PBEsol ΔSCF on r2SCAN+rVV10 geometries predicts that a C atom (in C4H10O3P; bonded to 2 H and 2 C; C-C 1.52 to 1.53 Å) of reacted BuPO3H2 (split into C4H10O3P (on Si) and H (on O)) on dehydrated a-SiO2 (strained, exposed Si sites, 1.4 free OH nm⁻²) (coverage 0.69 per nm²) (remark: its lab check passed, but had no case like this; one small patch, and a learned potential made the glass; the surface is metastable, as it has a lower form; other products may be lower) has a binding energy E_b of the carbon 1s level with respect to the vacuum level of the surface without adsorbates (calibrated to one measured line) of 290.88 eV.

HSE06-D3(BJ)//r2SCAN+rVV10 gives bis(cyclopentadienyl)ruthenium adsorbed on a full inhibitor layer of acetylacetone (enol) (bound by Hacac + NH2* → C5H7O2* + NH3; 3.4 per nm²), less one molecule per cell, on amorphous Si3N4 with 4.3×10¹⁴ cm⁻² NH2 and 4.3×10¹⁴ cm⁻² NH (1.16 nm² cell) (remark: not checked against measurements; one patch of a glass that a learned potential made; the slab has a lower form) a molecular ΔE_ads (negative for binding) of -0.73 eV.

r2SCAN meta-GGA predicts that a N–O defect pair (N(Ge)–O(i)) in germanium (in its lowest form at each charge) has a V_rel (q = -1, E_F = VBM) of -5.8 Å^3, a relaxation volume ΔV_rel of the -1 charge state, Fermi energy at the conduction band edge of -13.3 Å^3, a minimum dE_f/dε over defect orientations for biaxial tensile strain in the (001) plane, q = -1, E_F at the VBM of 30 meV/%, a biaxial strain coefficient of the defect formation energy ((001) plane, tensile positive), highest value over all orientations, charge state -1, Fermi energy at the valence-band edge of 37 meV/%, a strain derivative of the defect formation energy for uniaxial stress along [110] (tensile strain positive), charge state -1, E_F at the VBM, minimum over defect orientations of -89 meV/% and a strain coefficient of the formation energy (tension positive) for uniaxial loading along [110] with free lateral relaxation, most positive over orientations, charge -1, Fermi level at E_V of 119 meV/%.

r2SCAN meta-GGA gives an O atom (bonded to 4 Zn; 3.45 Å from the defect) at an O vacancy holding two H (charge +2; as one H on metal and a hydroxyl; the missing O was bonded to 1 In, 1 Ga and 2 Zn; nearest metals Ga at 1.8 Å, Zn at 2.1 Å, In at 2.3 Å, Zn at 2.5 Å and Zn at 3.3 Å) in amorphous phase of InGaZnO4 (270 K/ps quench) (remark: such values missed their lab check; a learned potential made the glass) a C_Q(¹⁷O) of 4.09 MHz and an EFG asymmetry parameter η of 0.53.

DD-PBE0 on HSE06 geometries predicts that a vacant Hf site (VHf) in monoclinic hafnium oxide (No. 14) (charge -1, spin 1/2, about C1 symmetry, nucleus: Hf with 7 O at 2.02 to 2.26 Å, 3.1 Å from the atom with the most spin) (remark: the state is in doubt) has a spin density integrated over the atom's Voronoi cell of 0.002 electrons.

r2SCAN meta-GGA gives a substitutional W impurity at the Ti site (WTi) in tetragonal strontium titanate (No. 140) (charge +2, atom: Ti with 6 O at 1.93 to 1.98 Å, 5.5 Å from the defect) a ground-state Bader charge of Ti of 2.30 e and a Δq_Bader(Ti) relative to the pristine bulk of 0.01 e.

r2SCAN+rVV10 predicts that polar orthorhombic (Pca21) HfO2 with Be on 3.12% of the cation sites and compensating vacancies on 1.56% of the O sites ((111) film at +2% biaxial strain, one quasi-random Hf31BeO63 cell) has an average dynamical charge of Be, Born (transverse) of 1.97 e, an average dynamical charge of Hf, Born (transverse) of 5.18 e and an average dynamical charge of O, Born (transverse) of -2.58 e.

r2SCAN+rVV10 predicts that wurtzite AlN with Mg on 16.7% of the cation sites and Si on 16.7% of the cation sites ((0001) film at -3% biaxial strain, one quasi-random Al32Mg8Si8N48 cell) (remark: not checked against measurements) has a clamped static relative permittivity perpendicular to the c axis of 7.63 and a c-axis static dielectric constant, strain-clamped of 8.94.